DFT results

According to MS0, AuNiSn<sub>4</sub> (P2<sub>1</sub>/c) has an electronic DOS in a window of about ±0.4 eV centered on the Fermi energy of 0.413 states/eV per atom. According to DFT-HSE06, Ga substituting for Si (site 3 of 3) in Ge3Si3C4 (C2) (1 in 15) has an electronic DOS in a window of about ±0.4 eV centered on the Fermi energy of 0.102 states/eV per atom. At the optPBE-vdW level, Ag<sub>5</sub>AuHf<sub>4</sub>Pd<sub>2</sub> (I4mm) shows an electronic DOS in a window of about ±0.4 eV centered on the Fermi energy of 0.436 states/eV per atom and an alloy formation enthalpy from the P4mm parent compounds Hf<sub>2</sub>PdAu<sub>3</sub> and Hf<sub>2</sub>PdAg<sub>3</sub> of -3.379 meV per atom. At the HISS level, Co<sub>4</sub>Ge<sub>4</sub>NbZr<sub>2</sub> (Imm2) shows an electronic DOS in a window of about ±0.4 eV centered on the Fermi energy of 0.358 states/eV per atom. According to DFT-r2SCAN, Pd<sub>Cd</sub> in B1 cadmium monoxide (1 out of 16) (remark: doubtful: the average over energy may be far from the value at the Fermi level itself, and can even change the other way) has an electronic DOS in a window of about ±0.4 eV centered on the Fermi energy of 0.181 states/eV per atom. At the DFT-r2SCAN level, Sc substituting for Y in CaCu5-type YFe5 (P6/mmm) (1 in 6) shows an electronic DOS in a window of about ±0.4 eV centered on the Fermi energy of 0.738 states/eV per atom, a spin polarization near E<sub>F</sub> of -60.10 %, a net μ<sub>spin</sub> per cell of 72.58 μ_B and a largest single-site spin moment (m<sub>max</sub>) of 2.840 μ_B. At the DFT-r2SCAN level, Vac<sub>Ti</sub><sup>0</sup> (next to 6 Al, 6 Pd and 2 Ti) in Al<sub>2</sub>Pd<sub>2</sub>Ti<sub>3</sub> (R-3m) (28-atom supercell) shows an electronic DOS in a window of about ±0.4 eV centered on the Fermi energy of 0.518 states/eV per atom, a spin polarization near E<sub>F</sub> of 20.67 %, a net μ<sub>spin</sub> per cell of 13.57 μ_B and a largest single-site spin moment (m<sub>max</sub>) of 1.264 μ_B. According to DFT-PBEsol, Si substituting for As (site 2 of 4) in Ga3Al4N3As4 (Imm2) (25% Si) (remark: doubtful) has an electronic DOS in a window of about ±0.4 eV centered on the Fermi energy of 0.188 states/eV per atom.